According to HSE06-D3(BJ)//r2SCAN+rVV10, the reaction NH3(g) → NH2* + H* (dissociative adsorption; NH2 goes to the Si atom and H to the C atom) at two bonded surface atoms (bare Si and bare C) on otherwise H-terminated 4H-SiC(112̄0) (1.07 nm² cell) (remark: r2SCAN+rVV10 missed its lab check on barriers) has an activation barrier from the adsorbed state of 0.54 eV, an ETS relative to separated reactants of -1.05 eV and a reverse reaction barrier of 2.44 eV.
At the r2SCAN+rVV10 level, the etch step *NH + HBr(g) → Br (on 1 Zr) + *NH-H (HBr splitting its H-Br bond; once the site has reacted with 1 HBr) on clean ZrN(100) slab (1.36 nm² cell) (remark: not checked against measurements; a barrierless path may exist) shows an intrinsic activation energy (relative to the adsorbed reactant) of 0.48 eV, a transition state energy with respect to the separated reactants of -0.36 eV and an Ea,rev of 2.03 eV.
At the HSE06-D3(BJ)//r2SCAN+rVV10 level, the ligand transfer F* + AlCl(CH3)2 → CH3* + AlFCl(CH3), which hands CH3 to a top Al atom (originally bonded to 6 F) on α-AlF₃(011̄2), six-coordinated site (1.92 nm² cell) (remark: r2SCAN+rVV10 missed its lab check on barriers; a higher saddle may lie on the way; a lower path may exist; the barrier may be largely the molecule's release from another site; the saddle may be that of another motion) shows an intrinsic activation energy (relative to the adsorbed reactant) of 1.49 eV, a transition state energy with respect to the separated reactants of -0.65 eV, a reverse reaction barrier with the products still adsorbed of 1.95 eV and a highest overall barrier between any state and a later state, with the desorption step counted of 2.73 eV.
According to ωB97M-V//r2SCAN+rVV10, the reaction N-H* + MoO2Cl2 → N-MoOCl2(OH)* on AlN(0001) with 3/4 ML NH₂ and 1/4 ML NH₃ on the top-layer Al atoms (1.00 nm² cell) (remark: r2SCAN+rVV10 missed its lab check on barriers; a higher saddle may lie on the way; includes a surface proton's move; other bonds change too; the polar slab has an unscreened field) has an Ea from the adsorbed state of 0.53 eV.
According to HSE06-D3(BJ)//r2SCAN+rVV10, the reaction GeH4 → GeH3* + H* (opening one of the surface's Si-Ge bonds) on Si₀.₅Ge₀.₅(100)-(2×1) with the dangling bond of each dimer atom saturated by one H (1.22 nm² cell) (remark: r2SCAN+rVV10 missed its lab check on barriers; one random arrangement of the alloy) has an Ea from the adsorbed state of 2.13 eV and an ETS relative to the separated reactants of 1.81 eV.
At the rev-vdW-DF2//r2SCAN+rVV10 level, the reaction PhPO3H2 → C6H6O3P* + H* (by O-H scission, opening one of the surface's Si-O bonds; PhPO3H2 = phenylphosphonic acid) on methylated amorphous SiO₂ with 2.8 Si-CH₃/nm² and 1.4 OH/nm² (model of SiOCH) (1.45 nm² cell) (remark: r2SCAN+rVV10 missed its lab check on barriers; a lower path may exist; one patch of a glass that a learned potential made; the slab may have a lower form) shows an Ea from the adsorbed state of 1.67 eV and an ETS relative to the separated reactants of 0.35 eV.
According to RPBE//r2SCAN+rVV10, the etch step (*N)2(*NH)SiF + H2O(g) → (*N)(*NH)SiF(OH) + *NH (H2O breaking the Si-N back bond (to *N)) on β-Si3N4(0001) with 6.0 NH2 and 6.0 NH per nm² (1.50 nm² cell) (remark: r2SCAN+rVV10 missed its lab check on barriers; a lower path may exist) has an intrinsic activation energy (relative to the adsorbed reactant) of 3.01 eV, a transition state energy with respect to the separated reactants of 2.86 eV and an Ea,rev of 2.07 eV.
At the RPBE//r2SCAN+rVV10 level, the reaction PH2* → PH* + H* (decomposition of an adsorbed fragment; the group's H moves to a surface Si atom that is two bonds from its site, and its P atom bonds to a surface Si atom that is bonded to its site) at the two atoms of one dimer (Si-PH2 and Si-H) on otherwise clean Si(001)-2×1 with one P atom occupying the closest equivalent top site that is not bonded to the site (2.36 nm² cell) (remark: r2SCAN+rVV10 missed its lab check on barriers; a bare dimer is flat rather than buckled in some state; a structure isn't fully relaxed; its electronic state is in doubt) shows a barrier height of 1.02 eV and a reverse reaction barrier of 0.85 eV.
At the r2SCAN+rVV10 level, the reaction PH2C(CH3)3(g) → PHC(CH3)3* + H* (dissociative adsorption) at the two atoms of one dimer (bare Si and bare Si) on chlorine-passivated (2×1) reconstruction of the silicon (001) surface, outside the reaction site (2.36 nm² cell) (remark: this method missed its lab check on barriers) shows an activation barrier from the adsorbed state of 0.89 eV, an ETS relative to separated reactants of -1.17 eV and a reverse reaction barrier of 1.23 eV.
According to optB88-vdW//r2SCAN+rVV10, the reaction O-H* + Si(nPr)(OMe)3 → O-Si(nPr)(OMe)2* + MeOH (Si(nPr)(OMe)3 = trimethoxy(propyl)silane) on Cu2O(100) with 5.6 bridging OH per nm² (a model of copper's native oxide) (1.43 nm² cell) (remark: r2SCAN+rVV10 missed its lab check on barriers) has an Ea from the adsorbed state of 1.04 eV and an ETS relative to the separated reactants of -0.13 eV.
At the ωB97M-V//r2SCAN+rVV10 level, the reaction Ru(dmbd)(CO)2* + H2 → Ru(dmbd)(CO)2(H2) (which leaves the surface) on OH-terminated amorphous Al₂O₃ (7.2 groups/nm²) bearing Ru(dmbd)(CO)₂* formed from Ru(dmbd)(CO)₃ by CO elimination (1.11 nm² cell) (remark: not checked against measurements; one patch of a glass that a learned potential made; the slab has a lower form) shows an Ea from the adsorbed state of 0.73 eV, an ETS relative to the separated reactants of 0.61 eV, a reaction energy from the separated reactants to the adsorbed products of 0.02 eV, a ΔE, separated reactants → separated products of 0.82 eV and an E_des of the gaseous product of 0.80 eV.
At the rev-vdW-DF2//r2SCAN+rVV10 level, the reaction RuCpEt(CO)2 → C9H9O2Ru* + H* (by C-H scission; RuCpEt(CO)2 = dicarbonyl(cyclopentadienyl)(ethyl)ruthenium) on bare Ru(0001) slab (1.01 nm² cell) (remark: r2SCAN+rVV10 missed its lab check on barriers; a lower path may exist) shows an Ea from the adsorbed state of 0.19 eV and an ETS relative to the separated reactants of -2.52 eV.
At the optB88-vdW//r2SCAN+rVV10 level, the reaction O-H* + Ru(dmbd)(CO)3 → O-Ru(CO)3(dmbd·H)* (Ru(dmbd)(CO)3 = tricarbonyl(2,3-dimethylbutadiene)ruthenium) on amorphous TiO₂ surface bearing 4.1 OH groups per nm² (1.46 nm² cell) (remark: r2SCAN+rVV10 missed its lab check on barriers; a lower path may exist; one patch of a glass that a learned potential made) shows an Ea from the adsorbed state of 0.82 eV and an ETS relative to the separated reactants of -0.35 eV.
According to rev-vdW-DF2//r2SCAN+rVV10, the reaction HfCl4 → HfCl3* + Cl* (dissociative adsorption) on unfunctionalized a-HfO₂ (1.19 nm² cell) (remark: r2SCAN+rVV10 missed its lab check on barriers; a lower path may exist; one patch of a glass that a learned potential made) has an Ea (from the adsorbed state) of 0.48 eV, a TS energy relative to isolated reactants of -1.90 eV and a reverse barrier height of 0.30 eV.
According to rev-vdW-DF2//r2SCAN+rVV10, the reaction SiH3(NSi2H6) → SiH2(NSi2H6)* + H* on TiN(100) (clean surface) (1.16 nm² cell) (remark: r2SCAN+rVV10 missed its lab check on barriers) has an Ea from the adsorbed state of 1.08 eV and an ETS relative to the separated reactants of -0.47 eV.
At the RPBE//r2SCAN+rVV10 level, the reaction SiH3* + H* → SiH2* + H2(g) (elimination from an adsorbed fragment; the group's H leaves with the other site's H) at two bonded surface atoms (Ge-SiH3 and Ge-H) on otherwise H-terminated Ge(110) (1.36 nm² cell) (remark: not checked against measurements) shows a barrier height of 1.96 eV.
According to r2SCAN+rVV10, the reaction [C6H6N]* + MoCl5 → Cl* + [C6H6N]MoCl4 at a full inhibitor layer of aniline (bound by aniline + OH* → C6H6N* + H2O; 3.9 per nm²), less one molecule per cell, on amorphous Ta₂O₅ surface bearing 4.7 OH groups per nm² (1.27 nm² cell) (remark: not checked against measurements; an unconfirmed saddle; one patch of a glass that a learned potential made; the adsorbed precursor is ionized, so this holds only at about one per cell; the slab has a lower form) has an Ea from the adsorbed state of 0.50 eV.
According to rev-vdW-DF2//r2SCAN+rVV10, the etch step *NH + HF(g) → F (on 1 Ga) + *NH-H (HF splitting its H-F bond; once the site has reacted with 1 HF) on clean (101̄0) facet of GaN (0.99 nm² cell) (remark: not checked against measurements; a higher saddle may lie on the way) has an energy barrier from the adsorbed reactants to the transition state of 0.95 eV, a TS energy relative to isolated reactants of -0.14 eV and an activation energy of the reverse reaction of 1.09 eV.
At the r2SCAN+rVV10 level, the reaction Ru(EtCp)* + H2 → RuH(EtCp)* + H* (with that H on an atom that held the fragment) on amorphous WO3 with 4.1 OH per nm² (a model of tungsten's native oxide), carrying the product of O-H* + Ru(EtCp)2 → O-Ru(EtCp)* + EtCpH (1.46 nm² cell) (remark: not checked against measurements; may be too low, as electrons probably enter the slab's coarsely sampled conduction band; one patch of a glass that a learned potential made) shows an Ea from the adsorbed state of 1.29 eV, an ETS relative to the separated reactants of 0.86 eV and a reaction energy from the separated reactants to the adsorbed products of 0.19 eV.
At the rev-vdW-DF2//r2SCAN+rVV10 level, the reaction Zn(CH3)2(g) → ZnCH3* + CH3* (dissociative adsorption; ZnCH3 goes to the P atom and CH3 to the In atom) at two top atoms that surface each other across a trough (bare In and bare P) on clean InP(110) surface (1.47 nm² cell) (remark: r2SCAN+rVV10 missed its lab check on barriers) shows an activation barrier from the adsorbed state of 0.13 eV, an ETS relative to separated reactants of -0.50 eV, a reverse reaction barrier of 0.16 eV and an Ea,overall (largest energy increase from any state to a later one) of 0.13 eV.
According to rev-vdW-DF2//r2SCAN+rVV10, the ligand transfer F* + Hacac → acac* + HF, which hands acac to a top Y atom (originally bonded to 8 F) on (010) YF₃ (1.66 nm² cell) (remark: r2SCAN+rVV10 missed its lab check on barriers) has an intrinsic activation energy (relative to the adsorbed reactant) of 0.51 eV, a transition state energy with respect to the separated reactants of -0.57 eV, a reverse reaction barrier with the products still adsorbed of 0.18 eV and a highest overall barrier between any state and a later state, with the desorption step counted of 1.14 eV.
At the rev-vdW-DF2//r2SCAN+rVV10 level, the reaction BuSH → SBu* + H* (by S-H scission; BuSH = butanethiol) on bare Cu(110) slab (1.08 nm² cell) (remark: r2SCAN+rVV10 missed its lab check on barriers) shows an Ea from the adsorbed state of 0.30 eV and an ETS relative to the separated reactants of -0.76 eV.
According to rev-vdW-DF2//r2SCAN+rVV10, the reaction HfCp(NMe2)3 → C11H22HfN3* + H* (by C-H scission; HfCp(NMe2)3 = (cyclopentadienyl)tris(dimethylamido)hafnium) at a full inhibitor layer of ethanol (bound by EtOH → C2H5O* + ½ H2; 6.7 per nm²), less one molecule per cell, on bare W(110) slab (1.48 nm² cell) (remark: not checked against measurements; its electronic state is in doubt; the inhibitors move aside, over an unknown barrier; the reference layer relaxed to a lower form) has an Ea from the adsorbed state of 2.50 eV.
At the r2SCAN+rVV10 level, the etch step CHF3(g) → CHF2 (on 1 O) + F (on 1 Ga) (CHF3 breaking its C-F bond) on amorphous InGaZnO₄ with an unpassivated surface (1.16 nm² cell) (remark: not checked against measurements; a lower path may exist; one patch of a glass that a learned potential made) shows an intrinsic activation energy (relative to the adsorbed reactant) of 1.92 eV, a transition state energy with respect to the separated reactants of 1.17 eV and an Ea,rev of 3.15 eV.